First-principles data

Pb2ZrTiO6 in R3m, Rh on Ti's site / DD-RSH-CAM (remark: the carriers may be the host's own; a charge may not be stable) / zero phonon line (hole capture at charge -2) 3.31 eV / relaxation energy (hole capture at charge -2) 1.37 eV / mean phonon energy (hole capture at charge -2) 67 meV / classical barrier to nonradiative capture (hole capture at charge -2) 0.69 eV / emission peak if radiative (hole capture at charge -2) 1.95 eV / emission width at 300 K (hole capture at charge -2) 0.77 eV
N diffusion along the (11-24)[1-100] symmetric tilt grain boundary in hcp Ru / r²SCAN (remark: this method missed its lab check) / energy of the substitutional N above the most stable state of N there 1.02 eV / energy of the interstitial N above the most stable state of N there 0.00 eV
(110)-oriented In$_{0.5}$Ga$_{0.5}$As with a clean surface, etch step (*As)2(*Br)2InBr → the surface without it + InBr3(g) (InBr3 leaving; once the site has reacted with 3 Br2), 1.46 nm² cell / RPBE//r2SCAN+rVV10 (remark: not checked against measurements; the alloy is an ordered stand-in; the saddle covers only part of the step) / activation barrier 0.62 eV / overall barrier (largest rise from any state to a later one, desorption included) 0.62 eV
P63mc GaN containing 1.2×10²¹ cm⁻³ of B_Ga substitutional defects (2.78% of Ga sites), periodic array of neutral dopants, at the undoped r2SCAN lattice, no spin-orbit coupling / HSE06 on r2SCAN geometries (remark: not checked against measurements) / dopant scattering potential for electrons (rms matrix element times cell volume, between states 0.61 Å⁻¹ apart and 1.21 eV from the band edge) 45 eV Å³